We ran rVV10 on CdI2-type vanadium diiodide (-3% uniaxial strain along [1-100]) and found that its lowest optical phonon frequency at Γ (imaginary shown as negative) is 87.22 cm^-1.
When Ba4SeTe3 in Pmmm (at 6 GPa) is calculated with DFT-PBEsol, the lowest optical phonon frequency at Γ (imaginary shown as negative) is 34.42 cm^-1.
When SnBe2SiAs4 in I-4 is calculated with DFT-PBEsol, the lowest optical phonon frequency at Γ (imaginary shown as negative) is 90.54 cm^-1.
We ran DFT-PBEsol on CuLaMg2P3 in P6_3/mmc and found that its lowest optical phonon frequency at Γ (imaginary shown as negative) is 10.93 cm^-1.